Computed values

When the complex formed by an arsenic antisite on the gallium site and beryllium on the gallium site in gallium arsenide (charge 0, spin 1/2, about Cs symmetry, nucleus: As with 4 As at 2.52 to 2.58 Å, part of the defect, 2.58 Å from the atom with the most spin) is calculated with PBEsol on HSE06 geometries, the C$_Q$(⁷⁵As) is -17.0 MHz and the N↑ − N↓ in the atom's Voronoi cell is 0.082 electrons.
We ran DD-PBE0 on HSE06 geometries on As on N's site next to B on Ga's site in wurtzite GaN in P63mc (charge +1, spin 1/2, about Cs symmetry, nucleus: As with 1 B at 2.22 Å and 3 Ga at 2.30 to 2.31 Å, part of the defect and with the most spin) and found that its C$_Q$(⁷⁵As) is 232 MHz and its N↑ − N↓ in the atom's Voronoi cell is 0.360 electrons.
When As on Ga's site in zinc-blende GaP in F-43m (charge -1, spin 1/2, about C3v symmetry, nucleus: As with 3 P at 2.40 to 2.42 Å, part of the defect and with the most spin) is calculated with PBEsol on HSE06 geometries (remark: a mean over unlike nuclei or directions), the C$_Q$(⁷⁵As) is -168 MHz and the N↑ − N↓ in the atom's Voronoi cell is 0.263 electrons.